First-principles data

Task: estimate the PBEsol ΔSCF on r²SCAN+rVV10 geometries result for a surface Zn atom (bonded to 4 O; 1.3 Å below the adsorbate-free surface's top heavy atom; one of 3 alike) beside reacted ZnEt2 (split into C2H5Zn (on O) and C2H5 (on Zn)) on hydroxylated wz-ZnO(0001) (5.6 μ-OH nm⁻²) (areal coverage of 0.92 per square nanometer) (remark: its lab check passed, but had no case like this; the slab has an unscreened polarization field; the slab's own field lowers the top's lines by roughly 0.2 eV against the substrate's; other products may be lower).
Answer: Zn 2p3/2 core-level shift with respect to the substrate line 0.53 eV

Task: estimate the rev-vdW-DF2 result for the reaction Ni(iPr-amd)* → Ni(CH3CH(CH2)NC(CH3)NCH(CH3)CH3)* + H* on Ni/Si-terminated NiSi(010) (axes b < a < c) (iPr-amd: N,N'-diisopropylacetamidinate) (remark: this method puts whole depositions too far uphill).
Answer: ΔE_r (each adsorbed species calculated separately) -0.55 eV